First-principles data

Rh(acac)3 adsorbed on Rh(211), acac: acetylacetonate
functional: RPBE//rev-vdW-DF2
remark: the same calculation in rev-vdW-DF2 missed its lab check
E<sub>ads</sub> (negative if bound): 0.02 eV
reaction energy to form it from solid rhodium and gaseous CH<sub>4</sub>, H<sub>2</sub>O and H<sub>2</sub>: 19.68 eV

Si<sub>2</sub>Cl<sub>6</sub>/t-MoSi<sub>2</sub>(112) (Si-terminated)
functional: RPBE//rev-vdW-DF2
remark: the same calculation in rev-vdW-DF2 missed its lab check
E<sub>ads</sub> (negative if bound): 0.38 eV
ΔE<sub>f</sub> (vs. HCl(g), SiH<sub>4</sub>(g), H<sub>2</sub>(g)): -3.63 eV

H<sub>2</sub>S on the Si(100)-(2×1):H surface, one H on every dimer atom, adsorbed as the whole molecule, 0.85 per square nanometre
functional: CCSD(T)-corrected RPA+rSE//r2SCAN+rVV10
remark: not checked against measurements
adsorption energy E<sub>ads</sub> (negative = exothermic): -0.21 eV

SiMeCl3 adsorbed on hydroxylated monoclinic HfO2(-111), with 2.3 terminal OH and 2.3 bridging OH per nm², coverage 0.76 per nm², intact
functional: ωB97M-V//r2SCAN+rVV10
remark: not checked against measurements; at best metastable, as a reacted form is lower in r2SCAN+rVV10
adsorption energy E<sub>ads</sub> (negative = exothermic): -1.43 eV

HCl/Mo<sub>5</sub>Si<sub>3</sub>(110) (Si-terminated)
functional: r2SCAN+rVV10//rev-vdW-DF2
remark: the same calculation in rev-vdW-DF2 missed its lab check
E<sub>ads</sub> (negative if bound): -0.24 eV

Si<sub>2</sub>H<sub>6</sub> over Mo(110) half covered by a (2×1) O adlayer in threefold hollows, adsorbed as the whole molecule, 0.89 per square nanometre
functional: r2SCAN+rVV10
remark: not checked against measurements; partly dissociated, with a bond stretched by over 18%
adsorption energy E<sub>ads</sub> (negative = exothermic): -1.86 eV

N<sub>2</sub> on F/Ir(111) at an F precoverage of 13.6 atoms/nm², surface cell area 1.03 nm²
functional: RPBE//rev-vdW-DF2
remark: the same calculation in rev-vdW-DF2 missed its lab check on clean surfaces
E<sub>ads</sub> (negative if bound): -0.29 eV
change in adsorption energy relative to the clean surface (positive = weaker binding): -0.11 eV

SiH3(NiPr2) adsorbed on bare α-quartz SiO2(0001), closed by siloxane bridges, coverage 0.70 per nm², intact
functional: RPBE-D3//r2SCAN+rVV10
remark: not checked against measurements
adsorption energy E<sub>ads</sub> (negative = exothermic): -0.48 eV

AlEt3 adsorbed on β-Si3N4(0001) with 6.0 OH and 6.0 NH per nm², adsorbed as the whole molecule, 0.67 per square nanometre
functional: HSE06-D3//r2SCAN+rVV10
remark: not checked against measurements; counts from the monomer, though the vapour can be largely dimers; the surface is metastable, as it has a lower form
adsorption energy E<sub>ads</sub> (negative = exothermic): -1.31 eV

Pt(MeCp)Me3 adsorbed on Si0.5Ge0.5(100)-(2×1), with one Cl on each dimer atom, adsorbed as the whole molecule, 0.82 per square nanometre
functional: ωB97M-V//r2SCAN+rVV10
remark: not checked against measurements; one random arrangement of the alloy
adsorption energy E<sub>ads</sub> (negative = exothermic): -0.59 eV

GaMe3 adsorbed on chlorinated rutile TiO2(110), with 2.6 terminal Cl and 2.6 bridging Cl per nm², coverage 0.87 per nm², intact
functional: ωB97M-V//r2SCAN+rVV10
remark: not checked against measurements; depends on the slab's thickness; at best metastable, as a reacted form is lower in r2SCAN+rVV10
adsorption energy E<sub>ads</sub> (negative = exothermic): -0.88 eV

O<sub>2</sub> adsorbed on the clean W(110) surface, adsorbed as the whole molecule, 0.88 per square nanometre
functional: vdW-DF2
remark: the same calculation in r2SCAN+rVV10 missed its lab check; at best metastable, as a reacted form is lower in r2SCAN+rVV10
adsorption energy E<sub>ads</sub> (negative = exothermic): -1.58 eV